First-principles data

formula  space group  method  remark  result
Mn2Se2S  R-3m, #166  DFT (r2SCAN)  -  magnetization M 1.6 μB per atom
Al4Na5F17  Immm, #71  DFT (r2SCAN)  -  calculated E_gap 5.1 eV
SiH3F  Cmc21  r2SCAN+D4  -  heat of formation -0.8 eV per atom
Rh2GdSi  Pnma, #62  DFT (r2SCAN)  the magnetic order is undecided  magnetization M 1.8 μB per atom